Calculated properties

ωB97M-V//ωB97X-D3(BJ) gives gaseous SiBr(NMe2)3 (name: bromotris(dimethylamino)silane) an E(cation, optimized) − E(cation, neutral geometry) of -0.66 eV. ωB97M-V//ωB97X-D3(BJ) predicts that gaseous CuCp(CO) (name: carbonyl(cyclopentadienyl)copper) has an E(cation, optimized) − E(cation, neutral geometry) of -0.16 eV. ωB97M-V//ωB97X-D3(BJ) predicts that gaseous SiCl2Br2 (name: dibromodichlorosilane) has an E(cation, optimized) − E(cation, neutral geometry) of -0.59 eV. ωB97M-V//ωB97X-D3(BJ) predicts that gaseous SnCl3(OAc) (name: (acetato)trichlorotin) has a cation relaxation energy (E_rearranged − E_neutral geometry) of -1.17 eV and an energy change of the anion on relaxation from the neutral geometry of -1.43 eV. ωB97M-V//ωB97X-D3(BJ) predicts that gaseous YCl3(NH3) (name: amminetrichloroyttrium) has an E(cation, optimized) − E(cation, neutral geometry) of -0.97 eV and an energy change of the anion on relaxation from the neutral geometry of -0.24 eV. ωB97M-V//ωB97X-D3(BJ) gives gaseous Te(vinyl) (name: vinyltellurium) an E(cation, optimized) − E(cation, neutral geometry) of -0.02 eV and an energy change of the anion on relaxation from the neutral geometry of -0.04 eV. ωB97M-V//ωB97X-D3(BJ) gives gaseous MoO2Cl2(NMe3) (name: dichlorodioxo(trimethylamine)molybdenum) a cation total energy change from the neutral's equilibrium geometry to its own (a weakly bound complex of fragments) of -2.23 eV and an energy change of the anion on relaxation from the neutral geometry of -0.50 eV. ωB97M-V//ωB97X-D3(BJ) gives gaseous ZrCl(OMe) (name: chloro(methoxo)zirconium) (remark: a ground state's spin is unsure; not a one-electron transition, so may not be a spectrum's first strong band) an E(cation, optimized) − E(cation, neutral geometry) of -0.30 eV. ωB97M-V//ωB97X-D3(BJ) predicts that gaseous SbHBr2 (name: dibromohydridoantimony) has a cation relaxation energy (E_rearranged − E_neutral geometry) of -0.78 eV and an energy change of the anion on relaxation from the neutral geometry of -1.53 eV. ωB97M-V//ωB97X-D3(BJ) gives gaseous Zr(OiPr) (name: isopropoxozirconium) an E(cation, optimized) − E(cation, neutral geometry) of -0.06 eV and an energy change of the anion on relaxation from the neutral geometry of -0.11 eV. ωB97M-V//ωB97X-D3(BJ) predicts that gaseous Sn(NH2)4 (name: tetraamidotin) has an E(cation, optimized) − E(cation, neutral geometry) of -0.75 eV. ωB97M-V//ωB97X-D3(BJ) predicts that gaseous ZrCl3(NMe2) (name: trichloro(dimethylamido)zirconium) (remark: a structure keeps a stray imaginary mode) has an E(cation, optimized) − E(cation, neutral geometry) of -0.62 eV. ωB97M-V//ωB97X-D3(BJ) gives gaseous GaCl3(NHMe2) (name: trichloro(dimethylamine)gallium) a cation total energy change from the neutral's equilibrium geometry to its own (a weakly bound complex of fragments) of -1.39 eV. ωB97M-V//ωB97X-D3(BJ) predicts that gaseous TaO(OMe)3 (name: trimethoxooxotantalum) has an E(cation, optimized) − E(cation, neutral geometry) of -1.05 eV. ωB97M-V//ωB97X-D3(BJ) predicts that gaseous Si(vinyl)2 (name: divinylsilicon) has an E(cation, optimized) − E(cation, neutral geometry) of -0.49 eV and an energy change of the anion on relaxation from the neutral geometry of -0.11 eV. ωB97M-V//ωB97X-D3(BJ) predicts that gaseous InCl(NEtMe) (name: chloro(ethylmethylamido)indium) (remark: the ion is at best metastable) has a cation relaxation energy (E_rearranged − E_neutral geometry) of -1.53 eV. ωB97M-V//ωB97X-D3(BJ) gives gaseous GaClBr2 (name: dibromochlorogallium) an E(cation, optimized) − E(cation, neutral geometry) of -0.63 eV and an energy change of the anion on relaxation from the neutral geometry of -1.34 eV. ωB97M-V//ωB97X-D3(BJ) predicts that gaseous GeBr (name: bromogermylidyne radical) has an E(cation, optimized) − E(cation, neutral geometry) of -0.13 eV and an energy change of the anion on relaxation from the neutral geometry of -0.17 eV. ωB97M-V//ωB97X-D3(BJ) gives gaseous Ga(C5Me5)Me (name: methyl(pentamethylcyclopentadienyl)gallium) an E(cation, optimized) − E(cation, neutral geometry) of -1.19 eV and an anion energy change on relaxation from the neutral geometry (with rearrangement) of -0.81 eV. ωB97M-V//ωB97X-D3(BJ) predicts that gaseous SiH3(nPr) (name: propylsilane) has an E(cation, optimized) − E(cation, neutral geometry) of -0.95 eV. ωB97M-V//ωB97X-D3(BJ) gives gaseous AlH2(OMe) (name: dihydrido(methoxo)aluminium) an E(cation, optimized) − E(cation, neutral geometry) of -0.67 eV. ωB97M-V//ωB97X-D3(BJ) gives gaseous W(CO)5(NCMe) (name: (acetonitrile)pentacarbonyltungsten) an E(cation, optimized) − E(cation, neutral geometry) of -0.22 eV and an anion relaxation energy, E(relaxed) − E(at neutral geometry), for an anion in loosely bound fragments of -0.83 eV. ωB97M-V//ωB97X-D3(BJ) predicts that gaseous SiH(NH2)2 (name: diamidohydridosilicon) has an E(cation, optimized) − E(cation, neutral geometry) of -1.47 eV and an energy change of the anion on relaxation from the neutral geometry of -0.75 eV. ωB97M-V//ωB97X-D3(BJ) gives gaseous Si(OEt)4 (name: tetraethoxysilane (TEOS)) an E(cation, optimized) − E(cation, neutral geometry) of -0.67 eV. ωB97M-V//ωB97X-D3(BJ) predicts that gaseous Zn(CF3) (name: (trifluoromethyl)zinc) has an E(cation, optimized) − E(cation, neutral geometry) of -0.32 eV and an energy change of the anion on relaxation from the neutral geometry of -0.22 eV. ωB97M-V//ωB97X-D3(BJ) predicts that gaseous Ru(CO)(PH3) (name: carbonyl(phosphine)ruthenium) (remark: a ground state's spin is unsure) has an E(cation, optimized) − E(cation, neutral geometry) of -0.52 eV and an energy change of the anion on relaxation from the neutral geometry of -0.07 eV. ωB97M-V//ωB97X-D3(BJ) predicts that gaseous SbI3 (name: antimony triiodide) has a cation relaxation energy (E_rearranged − E_neutral geometry) of -0.26 eV and an energy change of the anion on relaxation from the neutral geometry of -1.28 eV. ωB97M-V//ωB97X-D3(BJ) gives gaseous SbMe2(iPr) (name: isopropyldimethylantimony) an E(cation, optimized) − E(cation, neutral geometry) of -0.50 eV. ωB97M-V//ωB97X-D3(BJ) gives gaseous GaMe2(OMe) (name: methoxodimethylgallium) an E(cation, optimized) − E(cation, neutral geometry) of -0.83 eV. ωB97M-V//ωB97X-D3(BJ) predicts that gaseous LuI2 (name: lutetium diiodide) has an E(cation, optimized) − E(cation, neutral geometry) of -0.08 eV and an energy change of the anion on relaxation from the neutral geometry of -0.27 eV. ωB97M-V//ωB97X-D3(BJ) gives gaseous PBr3 (name: phosphorus tribromide) an E(cation, optimized) − E(cation, neutral geometry) of -0.54 eV and an energy change of the anion on relaxation from the neutral geometry of -1.35 eV. ωB97M-V//ωB97X-D3(BJ) gives gaseous SiH2Me2 (name: dimethylsilane) an E(cation, optimized) − E(cation, neutral geometry) of -1.03 eV.